First-principles data

We ran DFT (r2SCAN) on B substituting for Ge in quartz-type germanium(IV) oxide (charge -1) and found that its net Bader charge of one oxygen atom located 3.9 Å from the centre of the defect is -1.26 e. When a surface O atom (bonded to 3 Mo, and to In of the adsorbate; level with the adsorbate-free surface's top heavy atom) beside intact adsorbed InMe3 on Mo(110) slab with a p(2×1) array of O adatoms in threefold-coordinated hollows (½ monolayer) (coverage 0.89 per nm²) is calculated with r2SCAN on r2SCAN+rVV10 geometries (remark: at best metastable, as a reacted form is lower), the ground-state Bader charge of O is -1.16 e and the final-state partial charge on O from Bader analysis, including the charge of the core hole is -0.80 e. When the O interstitial in trimolybdenum silicide (Pm-3n) (most stable site, O next to 1 Si and 3 Mo) is calculated with DFT (r2SCAN), the partial charge on oxygen from Bader analysis is -1.47 e and the Bader atomic volume of oxygen is 8.4 Å³. When an O atom (in C5MoO5; bonded to C, and to Ru of the surface; one of 2 alike) of reacted Mo(CO)6 (split into C5MoO5 (on Al and Ru) and CO (on Al and Ru)) on clean (110) surface of RuAl (coverage 1.00 per nm²) is calculated with r2SCAN on r2SCAN+rVV10 geometries (remark: other products may be lower), the ground-state Bader charge of O is -1.10 e, the final-state partial charge on O from Bader analysis, including the charge of the core hole is -0.74 e and the increase in the adsorbate's Bader electron population with the core hole (an overestimate of the charge transfer) is 0.88.